Calculations on the PtPd₅GeSi₂ (010) surface (Amm2) (16.7 Å film) with r²SCAN yield an average nearest-neighbor distance ⟨d_NN⟩ of 2.416 Å, a slab thickness between the outermost nuclei of 15.09 Å and a shortest nearest-neighbor distance of 2.321 Å.
Calculations on the Sb_{Te} defect (next to 3 Ti) in TiPtTe₄ (P3̄m1) (1 in 16) with rVV10 (remark: doubtful) yield a density of states within about 0.4 eV of the Fermi energy of 0.466 states/eV per atom.
With r²SCAN, we obtain for the neutral Vac_{Sb} defect (site 1 of 4) in Ga₅Al₂Sb₇ (P1) (28-atom cell, from the pure elements) (remark: doubtful: it includes the strain energy of another functional's geometry) an E_f of 3.55 eV.
Calculations on SrCoGe₂ (R3̄m) with GGA-PBEsol yield a cell volume per atom of 19.4 Å3/atom.